formula	case	theory	remark	result
amorphous ternary oxide containing indium and gallium in a mole ratio of 3 to 1	O atom (bonded to 4 In; 2.67 Å from the defect) at an O vacancy holding one H (charge +1; as H on metal; the missing O was bonded to 4 In; nearest metals In at 2.0 Å, In at 2.4 Å, In at 2.5 Å, In at 2.6 Å and In at 3.2 Å)	HSE06 on r²SCAN geometries	such values missed their lab check; a learned potential made the glass	¹⁷O quadrupolar coupling constant C_Q -3.03 MHz
amorphous In-Ga-Zn oxide (In:Ga:Zn = 2:1:1)	O atom (bonded to 3 In; 2.76 Å from the defect) at interstitial H (charge -1; as a hydroxyl; nearest metals In at 2.6 Å, Zn at 2.6 Å, In at 2.6 Å, In at 2.6 Å and Zn at 2.7 Å)	HSE06 on r²SCAN geometries	such values missed their lab check; a learned potential made the glass; it may ionize in a larger cell; metals trap two of the electrons, and in HSE06 such forms are almost never as stable as charge +1	¹⁷O quadrupolar coupling constant C_Q 6.36 MHz
amorphous InGaZnO4 with a low mass density of 5.24 g cm⁻³	O atom (bonded to 2 Ga and 1 Zn at 1.80 to 2.14 Å), undefected host, quenched structure no. 6	HSE06 on r²SCAN geometries	such values missed their lab check; a learned potential made the glass	¹⁷O quadrupolar coupling constant C_Q -4.00 MHz
amorphous In-Ga-Zn-O (In:Ga:Zn = 10:1:1)	O atom (bonded to 4 In at 2.13 to 2.44 Å), undefected host, quenched structure no. 1	r²SCAN with semicore states	such values missed their lab check; a learned potential made the glass	¹⁷O quadrupolar coupling constant C_Q 1.68 MHz
amorphous In-Ga-Zn-O (In:Ga:Zn = 5:1:6)	O atom (bonded to 1 In, 1 Ga and 2 Zn; 2.42 Å from the defect) at an O vacancy (charge +2; the missing O was bonded to 2 In and 2 Zn; nearest metals Zn at 2.3 Å, In at 2.4 Å, Zn at 2.5 Å, In at 2.6 Å and Zn at 3.0 Å)	LAK on r²SCAN geometries	such values missed their lab check; a learned potential made the glass; the sign means little, as η is near 1	¹⁷O quadrupolar coupling constant C_Q 2.47 MHz
amorphous In-Ga-Zn-O (In:Ga:Zn = 1:1:4)	O atom (bonded to 1 Ga and 2 Zn at 1.82 to 1.94 Å), undefected host, quenched structure no. 3	LAK on r²SCAN geometries	such values missed their lab check; a learned potential made the glass	¹⁷O quadrupolar coupling constant C_Q 3.76 MHz
amorphous ternary oxide containing indium and zinc in a mole ratio of 1 to 3	O atom (bonded to 2 In and 2 Zn at 1.98 to 2.30 Å), undefected host, quenched structure no. 3	HSE06 on r²SCAN geometries	such values missed their lab check; a learned potential made the glass	¹⁷O quadrupolar coupling constant C_Q -2.74 MHz
amorphous In-Ga-Zn oxide (In:Ga:Zn = 3:1:2)	O atom (bonded to 3 In and 1 Zn; 2.54 Å from the defect) at interstitial H (charge -1; as H on metal; nearest metals Ga at 1.8 Å, In at 1.8 Å, Zn at 2.9 Å, In at 3.0 Å and In at 3.3 Å)	r2SCAN	such values missed their lab check; a learned potential made the glass; usually not the lowest form at this charge	¹⁷O quadrupolar coupling constant C_Q 2.18 MHz; EFG asymmetry parameter η 0.69
amorphous In-Ga-Zn-O (In:Ga:Zn = 4:2:3)	O atom (bonded to 1 In, 1 Ga and 2 Zn at 1.88 to 2.18 Å), undefected host, quenched structure no. 5	r²SCAN with semicore states	such values missed their lab check; a learned potential made the glass	¹⁷O quadrupolar coupling constant C_Q -2.83 MHz
amorphous ternary oxide containing indium and gallium in a mole ratio of 2 to 1	O atom (bonded to 3 In and 1 Ga; 2.57 Å from the defect) at an O vacancy holding two H (charge 0; as two H on metals; the missing O was bonded to 4 In; nearest metals In at 2.1 Å, In at 2.2 Å, In at 2.6 Å, In at 2.6 Å and In at 3.5 Å)	r2SCAN	such values missed their lab check; a learned potential made the glass	¹⁷O quadrupolar coupling constant C_Q 2.28 MHz; EFG asymmetry parameter η 0.79
amorphous ternary oxide containing indium and zinc in a mole ratio of 1 to 5	O atom (bonded to 3 Zn; 3.93 Å from the defect) at interstitial H (charge -1; as H on metal; nearest metals Zn at 1.7 Å, Zn at 1.7 Å, In at 2.7 Å, In at 3.0 Å and Zn at 3.0 Å)	LAK on r²SCAN geometries	such values missed their lab check; a learned potential made the glass; usually not the lowest form at this charge	¹⁷O quadrupolar coupling constant C_Q 2.87 MHz
amorphous In-Ga-Zn oxide (In:Ga:Zn = 2:1:2)	O atom (bonded to 1 In and 2 Ga at 1.86 to 2.15 Å), defect-free, quenched sample 1	HSE06 on r²SCAN geometries	such values missed their lab check; a learned potential made the glass	¹⁷O quadrupolar coupling constant C_Q 4.05 MHz
amorphous In-Ga-Zn-O (In:Ga:Zn = 4:1:1)	O atom (bonded to 4 In at 2.15 to 2.18 Å), undefected host, quenched structure no. 4	LAK on r²SCAN geometries	such values missed their lab check; a learned potential made the glass	¹⁷O quadrupolar coupling constant C_Q 2.33 MHz
amorphous-phase In2O3	O atom (bonded to 4 In; 2.66 Å from the defect) at an O vacancy (charge +2; the missing O was bonded to 4 In; nearest metals In at 2.3 Å, In at 2.5 Å, In at 2.5 Å, In at 2.6 Å and In at 3.1 Å)	r2SCAN	such values missed their lab check; a learned potential made the glass	¹⁷O quadrupolar coupling constant C_Q -3.16 MHz; EFG asymmetry parameter η 0.22
amorphous-phase Ga2O3	O atom (bonded to 3 Ga; 3.83 Å from the defect) at an O vacancy (charge +2; the missing O was bonded to 4 Ga; nearest metals Ga at 2.1 Å, Ga at 2.2 Å, Ga at 2.3 Å, Ga at 2.4 Å and Ga at 3.3 Å)	r2SCAN	such values missed their lab check; a learned potential made the glass	¹⁷O quadrupolar coupling constant C_Q 5.50 MHz; EFG asymmetry parameter η 0.29
amorphous In-Ga-Zn-O (In:Ga:Zn = 2:2:1)	O atom (bonded to 2 In, 1 Ga and 1 Zn at 1.92 to 2.35 Å), undefected host, quenched structure no. 3	r²SCAN with semicore states	such values missed their lab check; a learned potential made the glass	¹⁷O quadrupolar coupling constant C_Q -2.90 MHz
amorphous In-Ga-Zn oxide (In:Ga:Zn = 3:1:1)	O atom (bonded to 3 In and 1 Zn; 2.81 Å from the defect) at an O vacancy (charge +2; the missing O was bonded to 4 In; nearest metals In at 2.3 Å, In at 2.4 Å, In at 2.5 Å, In at 2.6 Å and In at 3.6 Å)	HSE06 on r²SCAN geometries	such values missed their lab check; a learned potential made the glass	¹⁷O quadrupolar coupling constant C_Q 4.75 MHz
amorphous ternary oxide containing gallium and zinc in a mole ratio of 1 to 2	O atom (bonded to 2 Ga and 2 Zn at 1.87 to 2.21 Å), undefected host, quenched structure no. 2	LAK on r²SCAN geometries	such values missed their lab check; a learned potential made the glass	¹⁷O quadrupolar coupling constant C_Q 1.42 MHz
amorphous ternary oxide containing indium and gallium in a mole ratio of 1 to 1	O atom (bonded to 2 In and 1 Ga; to 3 In and 1 Ga without the defect; 2.85 Å from the defect) at interstitial H (charge -1; as a hydroxyl; nearest metals Ga at 2.5 Å, In at 2.6 Å, In at 2.8 Å, In at 2.9 Å and In at 3.0 Å)	LAK on r²SCAN geometries	such values missed their lab check; a learned potential made the glass; metals trap two of the electrons, and in HSE06 such forms are almost never as stable as charge +1; includes a lasting rearrangement of the glass	¹⁷O quadrupolar coupling constant C_Q 5.14 MHz
amorphous ternary oxide containing gallium and zinc in a mole ratio of 1 to 1	O atom (bonded to 2 Ga and 1 Zn; 3.85 Å from the defect) at interstitial H (charge +1; as a hydroxyl; nearest metals Ga at 2.4 Å, Ga at 2.5 Å, Ga at 2.5 Å, Zn at 2.6 Å and Zn at 2.7 Å)	LAK on r²SCAN geometries	such values missed their lab check; a learned potential made the glass	¹⁷O quadrupolar coupling constant C_Q 5.57 MHz
amorphous In-Ga-Zn-O (In:Ga:Zn = 1:1:2)	O atom (bonded to 1 In and 3 Zn; 3.79 Å from the defect) at an O vacancy (charge 0; the missing O was bonded to 1 In and 2 Zn; nearest metals In at 1.8 Å, Zn at 1.8 Å, Zn at 2.2 Å, Zn at 2.8 Å and In at 3.4 Å)	r2SCAN	such values missed their lab check; a learned potential made the glass	¹⁷O quadrupolar coupling constant C_Q -2.92 MHz; EFG asymmetry parameter η 0.47
amorphous ternary oxide containing indium and gallium in a mole ratio of 1 to 5	O atom (bonded to 1 In and 2 Ga; 2.77 Å from the defect) at an O vacancy (charge +2; the missing O was bonded to 3 Ga; nearest metals Ga at 1.7 Å, Ga at 2.1 Å, Ga at 2.2 Å, Ga at 2.4 Å and Ga at 3.2 Å)	LAK on r²SCAN geometries	such values missed their lab check; a learned potential made the glass	¹⁷O quadrupolar coupling constant C_Q 3.92 MHz
amorphous ternary oxide containing gallium and zinc in a mole ratio of 2 to 1	O atom (bonded to 2 Ga and 2 Zn at 1.89 to 2.07 Å), undefected host, quenched structure no. 1	r2SCAN	such values missed their lab check; a learned potential made the glass	¹⁷O quadrupolar coupling constant C_Q 3.33 MHz; EFG asymmetry parameter η 0.46